Calculations on a single Sn atom adsorbed on the Cl-passivated Si(100)-2×1 surface with one Cl per dimer atom with transition-state theory on rev-vdW-DF2 with r²SCAN+rVV10's prefactor (remark: the same calculation in r2SCAN+rVV10 missed its lab check on barriers; the adatom is metastable, as it's lower once it enters or rearranges the surface) yield a per-path rate constant for hopping in the lowest-barrier direction at 25 °C of 0.057 s⁻¹, a per-path rate constant for hopping in the lowest-barrier direction at 100 °C of 28 s⁻¹, a per-path rate constant for hopping in the lowest-barrier direction at 250 °C of 33000 s⁻¹ and a per-path rate constant for hopping in the lowest-barrier direction at 400 °C of 1.7e+06 s⁻¹.
Calculations on a single Os adatom on Cu(110) with r²SCAN+rVV10 (remark: the adatom is metastable, as it's lower once it enters or rearranges the surface) yield a nearest-neighbor Cu distance at the lowest-energy site of 2.41 Å, a vertical adatom height in the most favourable adsorption site, referenced to the clean surface's outermost atom of 1.14 Å, a Bader charge at the most stable site of -0.25 e and an adatom local spin magnetic moment, magnitude, by Hirshfeld analysis at the energetically most favourable site of 2.19 μB.
Calculations on the reaction CH3CH(CH3)CH3* → CH3CH(CH2)CH3* + H* on θ-CuAl2(101) with non-spin-polarized r²SCAN+rVV10//rev-vdW-DF2 in VASP (remark: the same calculation in rev-vdW-DF2 missed its lab check; these minima needn't be the lowest) yield an E_TS − E_min, with min the local minimum just before the transition state of 1.383 eV and a reverse barrier from the local minimum just after the transition state of 1.119 eV.
Calculations on Cr replacing Zn in ZnO (defect conc. 1E20/cm3, q = +1, 3 unpaired e⁻, excl. free-carrier scattering) with PBEsol (partly with r²SCAN force constants) + T-matrix and Boltzmann transport (remark: the same calculation in r2SCAN missed its lab check on dopants that give free carriers; the defect's scattering is probably a little low; leaves out scattering by the defect's spin or reorientation; the longest shear waves are probably too slow; the force constants are rough; sensitive to a small gap between the defect's levels) yield a mean phonon scattering rate at 0.5 THz due solely to defect-induced IFC changes of 0.11 ns⁻¹ and a mean phonon scattering rate at 1 THz due solely to defect-induced IFC changes of 2.3 ns⁻¹.
With rev-vdW-DF2, we obtain for the reaction Ni(EtCp)2* → Ni(EtCp)* + (EtCp)* on Al-terminated NiAl(100) (remark: this method puts whole depositions too far uphill) a Δ_rE for separately adsorbed species of -3.60 eV.
Calculations on the decomposition of HCOOH* to CHOH* + O* over Rh(111) in the presence of coadsorbed cyclopentadienyl (Cp) at 1.9 nm⁻² (simulation cell of 1.57 nm² in the surface plane) with harmonic transition-state theory on rev-vdW-DF2 (remark: this method missed its lab check on clean surfaces' barriers; any barrier to entering the layer is left out) yield a log10(reaction probability per collision from the gas) at 300 °C, site blocking by the layer ignored of -6.4.
With rev-vdW-DF2, we obtain for 5-atom cobalt nucleus on α-cristobalite SiO2(101) bearing 4.9 single (non-geminal) silanols per nm² (without surface reaction) (remark: the same calculation in r2SCAN+rVV10 missed its lab check; may include a change of the surface itself; rests on an intact structure that is metastable against reacting with the surface; the flat form isn't level) a relative energy of the upright or heaped isomer with respect to the flat-lying isomer of -0.99 eV.
With r²SCAN ΔSCF on r²SCAN+rVV10 geometries, we obtain for a C atom (in C8H25HfN4; bonded to 3 H and N; one of 8 alike) of reacted Hf(NMe2)4 (turned into C8H25HfN4 (with H from the slab, on O and Ti)) on hydroxylated anatase TiO2 (001) facet with 4.7 singly coordinated OH groups per nm² (at a coverage of 0.78/nm²) (remark: not checked against measurements; the real surface's full reconstruction is left out; other products may be lower) a C 1s CLS referenced to C bonded to 3 H and N in free Hf(NMe2)4, average of 8 like atoms of -0.26 eV, an initial-state contribution to the C 1s core-level binding-energy shift relative to C bonded to 3 H and N in gaseous Hf(NMe2)4, averaged over 8 such atoms of 0.99 eV and a ΔE_FS for C 1s relative to C bonded to 3 H and N in gaseous Hf(NMe2)4, mean of 8 such atoms of -1.25 eV.
With r²SCAN on r²SCAN+rVV10 geometries, we obtain for a surface Mo atom (bonded to 10 Mo, and to W and Cl of the adsorbate; 0.1 Å above the adsorbate-free surface's top heavy atom; one of 2 alike) beside reacted WOCl4 (split into Cl3OW (on Mo) and Cl (on Mo)) on pristine Mo(110) (at a coverage of 0.89/nm²) (remark: other products may be lower) an atoms-in-molecules (AIM) charge on Mo in the ground state of 0.18 e and a Bader charge of Mo with the core hole (hole charge included) of -0.29 e.
With DFT (r2SCAN), we obtain for Zn on Ga's site next to interstitial H in β-Ga2O3 (C2/m) (on the Ga site with 4 O neighbours at a mean 1.84 Å, net spin 1 μB at charge +1 and 0 μB at charge 0) (remark: this method missed its lab check) a donor level (+1/0) above E_v of 0.04 eV and a donor level (+1/0) below E_c of 2.99 eV.
With PBEsol (partly with r²SCAN force constants) + T-matrix and Boltzmann transport, we obtain for Sb replacing In in ZnInGaO4 (#160) (ordered model, q = +2, n_def = 1×10²⁰ cm⁻³, T = 300 K, BTE-RTA without phonon-carrier scattering) (remark: the same calculation in r2SCAN missed its lab check on dopants that give free carriers; the defect's scattering is probably a little low; the real, disordered material conducts heat much less well) a mean free path below which phonons carry 50% of the heat of 190 nm.
Calculations on a Ga atom (bonded to 4 O at 1.79 to 1.87 Å) in amorphous In-Ga-Zn oxide (In:Ga:Zn = 1:4:1) (defect-free, quenched sample 4) with LAK on r²SCAN geometries (remark: such values missed their lab check; a learned potential made the glass) yield a ⁷¹Ga QCC (C_Q) of -17.9 MHz.